First-principles data

Calculations on the a-Al$_{2}$O$_{3}$–largely disordered TiZr interface, with 4.5 interfacial O atoms per nm² with DFT (r2SCAN) (remark: a learned potential made the glass) yield a work function of the parted electrode of 3.507 eV.
With DFT (r2SCAN), we obtain for the a-ZrO$_{2}$–crystalline Mo$_{3}$Ti interface (remark: a learned potential made the glass) a work function of the parted electrode of 4.513 eV and a unrelaxed work of separation of 2.962 J/m².
With DFT (r2SCAN), we obtain for the a-ZrO$_{2}$–largely disordered Au$_{3}$Zr interface, with 2 interfacial O atoms per nm² (remark: a learned potential made the glass) a work function of the parted electrode of 4.422 eV and a unrelaxed work of separation of 3.361 J/m².
With DFT (r2SCAN), we obtain for largely disordered CrY on amorphous Al2O3 (remark: a learned potential made the glass) a work function of the parted electrode of 2.840 eV and a unrelaxed work of separation of 4.410 J/m².
Calculations on the a-Al$_{2}$O$_{3}$–crystalline Zr$_{3}$NbC$_{4}$ interface, with 4.5 interfacial O atoms per nm² with DFT (r2SCAN) (remark: a learned potential made the glass) yield a work function of the parted electrode of 4.615 eV.
With DFT (r2SCAN), we obtain for the a-HfSiO$_{4}$–Pt$_{3}$Ir interface (remark: a learned potential made the glass) a work function of the parted electrode of 5.335 eV and a unrelaxed work of separation of 0.686 J/m².
Calculations on the a-ZrO$_{2}$–largely disordered Hf$_{3}$Pd interface, with 7 interfacial O atoms per nm² with DFT (r2SCAN) (remark: a learned potential made the glass) yield a work function of the parted electrode of 3.841 eV.
With DFT (r2SCAN), we obtain for the a-ZrO$_{2}$–VSi$_{3}$ interface (remark: a learned potential made the glass) a work function of the parted electrode of 4.536 eV and a unrelaxed work of separation of 1.730 J/m².
Calculations on crystalline Nb3HfN4 on amorphous ZrO2 with DFT (r2SCAN) (remark: a learned potential made the glass) yield a work function of the parted electrode of 2.870 eV and a unrelaxed work of separation of 2.453 J/m².
Calculations on the a-Al$_{2}$O$_{3}$–FeZn interface with DFT (r2SCAN) (remark: a learned potential made the glass) yield a work function of the parted electrode of 4.057 eV and a unrelaxed work of separation of 0.800 J/m².
Calculations on the a-HfO$_{2}$–Bi interface with DFT (r2SCAN) (remark: a learned potential made the glass) yield a work function of the parted electrode of 4.112 eV and a unrelaxed work of separation of 0.226 J/m².
Calculations on the a-HfSiO$_{4}$–GaSi interface with DFT (r2SCAN) (remark: a learned potential made the glass) yield a work function of the parted electrode of 4.323 eV and a unrelaxed work of separation of 0.768 J/m².
With DFT (r2SCAN), we obtain for crystalline Ti3ZrC4 on amorphous HfO2 with 7 O/nm² between them (remark: a learned potential made the glass) a work function of the parted electrode of 5.234 eV.
Calculations on the a-HfO$_{2}$–Tl$_{3}$Cu interface with DFT (r2SCAN) (remark: a learned potential made the glass) yield a work function of the parted electrode of 3.447 eV and a unrelaxed work of separation of 0.347 J/m².
With DFT (r2SCAN), we obtain for the a-ZrO$_{2}$–largely disordered Mg interface, with 2 interfacial O atoms per nm² (remark: a learned potential made the glass) a work function of the parted electrode of 3.636 eV.
With DFT (r2SCAN), we obtain for the a-HfSiO$_{4}$–InRu interface (remark: a learned potential made the glass) a work function of the parted electrode of 4.124 eV and a unrelaxed work of separation of 0.321 J/m².